{"compound": "TlCdVF7", "space_group": "Cmcm", "method": "r2SCAN meta-GGA", "net magnetic moment μ [Bohr magnetons per atom]": 0.10}
{"compound": "Ba1 Mn2 Ni2 O8", "space_group": "R-3, No. 148", "method": "r2SCAN meta-GGA", "net magnetic moment μ [Bohr magnetons per atom]": 0.00}